Formula & Symmetry & System & Method & Remark & Result & observed \\
\hline
tetragonal Ru$_2$Al$_3$ & #139 & - & r²SCAN & - & mean density of states in a window of roughly ±0.4 eV centred on E$_F$ 0.280 states/eV per atom & - \\
trigonal MoSi$_3$C$_4$ & #156 & neutral Si on the Mo site, periodic cell with 32 atoms & r²SCAN & - & mean density of states in a window of roughly ±0.4 eV centred on E$_F$ 0.211 states/eV per atom & - \\
TiNbAlC & P-3m1 & - & rSCAN & - & mean density of states in a window of roughly ±0.4 eV centred on E$_F$ 0.327 states/eV per atom & - \\
CuPt-ordered InAs$_{0.5}$Sb$_{0.5}$ & #160 & substitutional Ga impurity at the In site (next to 3 As and 1 Sb), substituted fraction x = 1/14 & GGA-PBEsol & - & mean density of states in a window of roughly ±0.4 eV centred on E$_F$ 0.064 states/eV per atom & - \\
Ti3MoAl8 & Imm2 & neutral Al vacancy (site 1 of 8), 24-atom cell & GGA-PBEsol & - & mean density of states in a window of roughly ±0.4 eV centred on E$_F$ 0.538 states/eV per atom & - \\
Sr3Cd2InAl6Sb3 & P31m & - & PBE+rVV10L & - & mean density of states in a window of roughly ±0.4 eV centred on E$_F$ 0.326 states/eV per atom & - \\
orthorhombic ordered Hf$_{0.4}$Ti$_{0.6}$N & #71 & substitutional Se impurity at the N site (next to 6 Ti), dopant: Se, 10% & LAK & - & mean density of states in a window of roughly ±0.4 eV centred on E$_F$ 0.373 states/eV per atom & - \\
rhombohedral ordered Sn$_{0.375}$Si$_{0.625}$ & #160 & - & optB88-vdW & - & mean density of states in a window of roughly ±0.4 eV centred on E$_F$ 0.046 states/eV per atom & - \\
hexagonal ScAl$_2$As$_3$ & #187 & - & GGA-PBEsol & - & mean density of states in a window of roughly ±0.4 eV centred on E$_F$ 0.275 states/eV per atom & - \\
cubic MnSe$_2$ & #205 & - & GGA-PBEsol & - & mean density of states in a window of roughly ±0.4 eV centred on E$_F$ 0.743 states/eV per atom; spin polarisation near the Fermi level -86.22 %; maximum local spin moment 1.166 μB & MnSe2 (cubic, Pa-3): ordered moment 5 μB (for Mn, 4.2 K) \\
rhombohedral CuOsO$_3$ & #167 & - & WC & - & mean density of states in a window of roughly ±0.4 eV centred on E$_F$ 0.706 states/eV per atom & - \\
rhombohedral Zr$_6$CN$_3$ & #146 & neutral C on the N site (site 3 of 3), periodic cell with 30 atoms & GGA-PBE & - & mean density of states in a window of roughly ±0.4 eV centred on E$_F$ 0.576 states/eV per atom & - \\
E-phase TiNiSi & - & substitutional Ga impurity at the Si site, dopant: Ga, 12.5% & GGA-PBEsol & doubtful: the average over energy may be far from the value at the Fermi level itself, and can even change the other way & mean density of states in a window of roughly ±0.4 eV centred on E$_F$ 0.585 states/eV per atom & - \\
ScRu & R-3m & - & GGA-PBEsol & - & mean density of states in a window of roughly ±0.4 eV centred on E$_F$ 0.901 states/eV per atom & - \\
tetragonal LiMnAs & #129 & neutral Li on the Mn site, periodic cell with 24 atoms & GGA-PBEsol & - & mean density of states in a window of roughly ±0.4 eV centred on E$_F$ 0.237 states/eV per atom; spin polarisation near the Fermi level 28.12 %; net spin magnetic moment per cell 4.213 μB; maximum local spin moment 3.496 μB & - \\
C11b WSi$_2$ & - & substitutional Al impurity at the Si site, substituted fraction x = 1/18 & GGA-PBE & doubtful & mean density of states in a window of roughly ±0.4 eV centred on E$_F$ 0.163 states/eV per atom & - \\